r²SCAN predicts that VMnAs [P4/nmm] has a mean Bader charge (V) of 0.71 e, a mean Bader charge (Mn) of 0.70 e and a mean Bader charge (As) of -1.41 e.
r2SCAN+rVV10 predicts that CaIn₂Bi₂ [I4/mmm, tetragonal] has a mean Bader charge (Ca) of 1.39 e, a mean Bader charge (In) of 0.13 e and a mean Bader charge (Bi) of -0.83 e.
r²SCAN predicts that CeMgGa [P6̄2m, hexagonal] has a mean Bader charge (Ce) of 1.22 e, a mean Bader charge (Mg) of 1.29 e and a mean Bader charge (Ga) of -2.51 e.
r2SCAN+rVV10 gives Cs₂Rb₃SrBr₆ [C2/m, monoclinic] a mean Bader charge (Cs) of 0.77 e, a mean Bader charge (Rb) of 0.78 e, a mean Bader charge (Sr) of 1.57 e and a mean Bader charge (Br) of -0.91 e.
r²SCAN predicts that YAu₃Al₂ [Cmmm, orthorhombic] has a mean Bader charge (Y) of 1.82 e, a mean Bader charge (Au) of -1.56 e and a mean Bader charge (Al) of 1.43 e.
r2SCAN+U predicts that Sr2CoPdO6 [P-1] has a mean Bader charge (Sr) of 1.65 e, a mean Bader charge (Co) of 1.69 e, a mean Bader charge (Pd) of 1.45 e and a mean Bader charge (O) of -1.07 e.
r2SCAN+rVV10 gives C₉H₁₃Cl₂N₃O₄PtS [P1̄, triclinic] a mean Bader charge (Cl) of -0.55 e.
r2SCAN+U predicts that Rb₂PbNiF₆ [Fm3̄m, cubic] has a mean Bader charge (Rb) of 0.91 e, a mean Bader charge (Pb) of 1.58 e, a mean Bader charge (Ni) of 1.49 e and a mean Bader charge (F) of -0.81 e.
r²SCAN predicts that V₃SiC [Pnma, orthorhombic] has a mean Bader charge (V) of 1.04 e, a mean Bader charge (Si) of -1.35 e and a mean Bader charge (C) of -1.77 e.
r²SCAN predicts that MgMoRh₆ [P4/mmm, tetragonal] has a mean Bader charge (Mg) of 1.61 e, a mean Bader charge (Mo) of 1.07 e and a mean Bader charge (Rh) of -0.45 e.
r²SCAN predicts that Ca₅Cu₂Cd [I4/mcm, tetragonal] has a mean Bader charge (Ca) of 1.23 e, a mean Bader charge (Cu) of -1.74 e and a mean Bader charge (Cd) of -2.69 e.
r²SCAN gives Ir₂In₂B [Immm, orthorhombic] a mean Bader charge (Ir) of -0.92 e, a mean Bader charge (In) of 0.78 e and a mean Bader charge (B) of 0.27 e.
r2SCAN+rVV10 gives KYS₂ [R3̄m, rhombohedral] a mean Bader charge (K) of 0.80 e, a mean Bader charge (Y) of 2.04 e and a mean Bader charge (S) of -1.42 e.
r2SCAN+rVV10 gives Rb₂ZnBr₄ [P2₁/c, monoclinic] a mean Bader charge (Rb) of 0.86 e, a mean Bader charge (Zn) of 1.00 e and a mean Bader charge (Br) of -0.68 e.
r2SCAN+rVV10 gives ZrSnSe2S2 [Pmn21] a mean Bader charge (Zr) of 2.18 e, a mean Bader charge (Sn) of 1.47 e, a mean Bader charge (Se) of -0.76 e and a mean Bader charge (S) of -1.06 e.
r2SCAN+rVV10 predicts that Sr₂InBiAs [P2₁/m, monoclinic] has a mean Bader charge (Sr) of 1.38 e, a mean Bader charge (In) of -0.04 e, a mean Bader charge (Bi) of -0.97 e and a mean Bader charge (As) of -1.75 e.
r²SCAN predicts that Sc₆Bi₃As₂Te [C2/m, monoclinic] has a mean Bader charge (Sc) of 1.59 e, a mean Bader charge (Bi) of -1.50 e, a mean Bader charge (As) of -1.83 e and a mean Bader charge (Te) of -1.37 e.
r²SCAN gives Tm6Mn23 [Fm-3m] a mean Bader charge (Tm) of 1.25 e and a mean Bader charge (Mn) of -0.33 e.
r²SCAN predicts that Fe₃Ga₄ [C2/m, monoclinic] has a mean Bader charge (Fe) of -0.03 e and a mean Bader charge (Ga) of 0.02 e.
r²SCAN predicts that Cs₄AcPa₃O₁₂ [Im3̄m, cubic] has a mean Bader charge (Cs) of 0.84 e, a mean Bader charge (Ac) of 2.33 e, a mean Bader charge (Pa) of 2.94 e and a mean Bader charge (O) of -1.21 e.
r2SCAN+rVV10 gives Na₄CaSi₂Te₆ [C2, monoclinic] a mean Bader charge (Na) of 0.85 e, a mean Bader charge (Ca) of 1.48 e, a mean Bader charge (Si) of 0.79 e and a mean Bader charge (Te) of -1.08 e.
r²SCAN predicts that KTl3(SeO3)2 [C2/m] has a mean Bader charge (K) of 0.87 e, a mean Bader charge (Tl) of 0.76 e, a mean Bader charge (Se) of 1.95 e and a mean Bader charge (O) of -1.18 e.
r²SCAN gives MnAu₂Zn₅ [I4/mmm, tetragonal] a mean Bader charge (Mn) of 0.45 e, a mean Bader charge (Au) of -0.53 e and a mean Bader charge (Zn) of 0.12 e.
r²SCAN predicts that Fe₃CuSb₈ [P2/m, monoclinic] has a mean Bader charge (Fe) of 0.07 e, a mean Bader charge (Cu) of -0.06 e and a mean Bader charge (Sb) of -0.02 e.